DFT results

formula, symmetry, case, functional, remark, result
Nb5AlSn2, C2/c, -, DFT-HSE06, "doubtful: the cells may differ in a second way, such as a distortion that only some of them made, so their differences needn't come from the stated change", DOS near E_F (about ±0.4 eV) 0.455 states/eV per atom
Ta3Ir, Pm-3n, -, DFT-HSE06, -, DOS near E_F (about ±0.4 eV) 0.292 states/eV per atom
Zr3AlC, Cmcm, -, DFT-HSE06, -, DOS near E_F (about ±0.4 eV) 0.502 states/eV per atom
Co5Ni3Cu2, Pm, -, DFT-PBEsol, doubtful: it relaxed to a cell whose proportions differ from the given one's by over 8%, DOS near E_F (about ±0.4 eV) 1.090 states/eV per atom; spin polarisation in the vicinity of the Fermi level -66.63 %; largest local spin magnetic moment μ_spin 1.710 μB
fluorite-type NiSi2, -, "neutral Si vacancy, simulation box of 24 atoms", DFT-r2SCAN, -, DOS near E_F (about ±0.4 eV) 0.233 states/eV per atom
ZrTi2Al5, I4/mmm, "Si substituting for Al (next to 8 Al and 4 Zr), 1 in 25", r2SCAN+SOC, -, DOS near E_F (about ±0.4 eV) 0.481 states/eV per atom
FeCo2B4, Immm, -, HISS, -, DOS near E_F (about ±0.4 eV) 0.149 states/eV per atom; spin polarisation in the vicinity of the Fermi level 7.10 %; largest local spin magnetic moment μ_spin 2.893 μB
Y4PtAl3, Pmm2, "Cu substitutional on Pt, 1-in-4 replacement", r2SCAN+SOC, -, DOS near E_F (about ±0.4 eV) 0.775 states/eV per atom
Ir7Co, Fm-3m, "Pd substitutional on Co, 1-in-4 replacement", DFT-PBEsol, -, DOS near E_F (about ±0.4 eV) 1.118 states/eV per atom; spin polarisation in the vicinity of the Fermi level 8.48 %; largest local spin magnetic moment μ_spin 1.306 μB
Au, Im-3m, "Zr substitutional, 1-in-32 replacement", DFT-PBEsol, -, DOS near E_F (about ±0.4 eV) 0.283 states/eV per atom
Zr3TaN2, Cmcm, "neutral interstitial O atom, simulation box of 24 atoms", HISS, -, DOS near E_F (about ±0.4 eV) 0.326 states/eV per atom
Mn2PtNi9, Cmmm, "neutral Ni vacancy (site 3 of 4), 24-atom cell", DFT (LDA), -, DOS near E_F (about ±0.4 eV) 1.453 states/eV per atom; spin polarisation in the vicinity of the Fermi level -12.59 %; total spin moment per cell 22.46 μB; largest local spin magnetic moment μ_spin 3.333 μB
Y3Zn2Al3, Cmcm, "neutral Al-on-Zn antisite, 48-atom cell", DFT-HSE06, -, DOS near E_F (about ±0.4 eV) 0.537 states/eV per atom
Pt3Ni5, Cmmm, -, DFT-PBEsol, -, DOS near E_F (about ±0.4 eV) 1.536 states/eV per atom; spin polarisation in the vicinity of the Fermi level -40.91 %; largest local spin magnetic moment μ_spin 0.660 μB
MoPd9Ag2, P4/mmm, "Cu substituting for Pd (site 1 of 4), 1 in 18", vdW-DF3-opt1, -, DOS near E_F (about ±0.4 eV) 0.979 states/eV per atom
Sc2AlN, P63/mmc, -, DFT-HSE06, -, DOS near E_F (about ±0.4 eV) 0.413 states/eV per atom
Hf2IrAl3, R-3m, "neutral Hf vacancy, simulation box of 24 atoms", DFT-PBEsol, -, DOS near E_F (about ±0.4 eV) 0.652 states/eV per atom
Zr2Ti3NbN6, Pmm2, "neutral N vacancy (site 2 of 6), simulation box of 48 atoms", DFT-r2SCAN, -, DOS near E_F (about ±0.4 eV) 0.407 states/eV per atom
Mo3Ir, Pm-3n, "Sr substituting for Ir, 1 in 8", vdW-DF2, -, DOS near E_F (about ±0.4 eV) 1.117 states/eV per atom
La2Y2O, P4/mmm, -, DFT-HSE06, -, DOS near E_F (about ±0.4 eV) 0.765 states/eV per atom
Zr2Si, I4/mcm, "Pd substitutional on Si, 1-in-8 replacement", BEEF-vdW, -, DOS near E_F (about ±0.4 eV) 0.743 states/eV per atom
Ir7Pt, Fm-3m, "neutral Ir vacancy (next to 10 Ir and 2 Pt), simulation box of 32 atoms", DFT-HSE06, -, DOS near E_F (about ±0.4 eV) 0.787 states/eV per atom
In2CuAu3Sn3, P3m1, -, DFT-HSE06, -, DOS near E_F (about ±0.4 eV) 0.299 states/eV per atom
Hf8C4N3, C2/m, "neutral N on the C site (site 2 of 3), simulation box of 30 atoms", v2-sregTM, -, DOS near E_F (about ±0.4 eV) 0.229 states/eV per atom